First-principles data

formula & case & method & remark & result \\
\hline
MoOCl3(ads) → MoCl3(ads) + O(ads) on Mo(110) at a NH precoverage of 10.7 nm⁻² & 1.12 nm² cell & RPBE//rev-vdW-DF2 & the layer rearranges into a higher form than its reference, and a lower one may exist; further bonds break past the saddle & ETS − E(gas-phase reactant) 0.65 eV; ΔETS relative to the clean surface (gas-phase reference for both) 3.37 eV \\
reaction Rh(acac)(cod)* → Rh(acac)* + cod* on Rh(111) precovered with 4.5 C2H5 per nm² & 1.57 nm² cell, acac: acetylacetonate, cod: 1,5-cyclooctadiene & RPBE//rev-vdW-DF2 & - & ETS − E(gas-phase reactant) 4.74 eV \\
reaction Ru(cymene)(tmm)* → Ru(cymene)* + tmm* on Ru(0001) precovered with 7.5 CO per nm² & 1.59 nm² cell, cymene: p-cymene, tmm: trimethylenemethane & RPBE//rev-vdW-DF2 & the path may rise further; any barrier to entering the layer is left out; only an estimate, as no saddle converged & ETS − E(gas-phase reactant) 3.29 eV \\
the reaction Ir(acac)(CO)2* → Ir(CH3C(O)CC(CH3)O)(CO)2* + H* on Ir(211) precovered with 7.7 NH per nm² & 1.82 nm² cell, acac: acetylacetonate & r²SCAN+rVV10//rev-vdW-DF2 & the same calculation in rev-vdW-DF2 missed its lab check on clean surfaces' barriers; the barrier may be far too high, as the path may not begin at the reactant's lowest pose & ETS − E(gas-phase reactant) -2.18 eV; ΔETS relative to the clean surface (gas-phase reference for both) 1.81 eV \\